Computed values

When the transition state of the gas-phase ligand exchange Ir(acac)(cod) + Al(CH3)3 → Ir(CH3)(cod) + Al(acac)(CH3)2 (singlet path, step 2 of 2; acac: acetylacetonate, cod: 1,5-cyclooctadiene) is calculated with ωB97X-D3(BJ), the Al-O internuclear distance for the bond formed in going from reactants to products is 1.88 Å and the bond order (Mayer) of the Al–O bond formed on going from reactants to products is 0.77.